Simulation summary

Formula, Space group, Functional, Result
KSrBe₂B₂O₆F, No. 176, r²SCAN, absolute value of eQV_zz/h at the oxygen nucleus 4.03 MHz; maximum oxygen nuclear quadrupole resonance (NQR) frequency 1.07 MHz; zz component of the F electric-field-gradient tensor in its principal axis system 9.40 ×10²¹ V/m²; EFG asymmetry parameter η at the F site 0.00
Bi₂Ba₂O₂Se₃, No. 12, r²SCAN+rVV10, absolute value of eQV_zz/h at the bismuth nucleus 374 MHz; maximum bismuth nuclear quadrupole resonance (NQR) frequency 62.3 MHz; zz component of the O electric-field-gradient tensor in its principal axis system 8.35 ×10²¹ V/m²; EFG asymmetry parameter η at the O site 0.03; absolute value of eQV_zz/h at the oxygen nucleus 5.17 MHz; maximum oxygen nuclear quadrupole resonance (NQR) frequency 1.55 MHz
CaAu11Ge, C2/m, r²SCAN, absolute value of eQV_zz/h at the germanium nucleus 48.7 MHz; maximum germanium nuclear quadrupole resonance (NQR) frequency 8.10 MHz
V₂HfH₄, No. 88, r²SCAN, absolute value of eQV_zz/h at the vanadium nucleus 7.38 MHz; maximum vanadium nuclear quadrupole resonance (NQR) frequency 1.58 MHz; zz component of the H electric-field-gradient tensor in its principal axis system 0.23 ×10²¹ V/m²; EFG asymmetry parameter η at the H site 0.44; absolute value of eQV_zz/h at the hydrogen nucleus 0.016 MHz; maximum hydrogen nuclear quadrupole resonance (NQR) frequency 0.014 MHz